Computed values

Task: estimate the r²SCAN-D4//ωB97X-D3(BJ) result for gaseous Re(NMe2) (name: (dimethylamido)rhenium) (remark: not checked against measurements; includes a large, rough spin-orbit shift).
Answer: vertical photodetachment energy of the anion 0.73 eV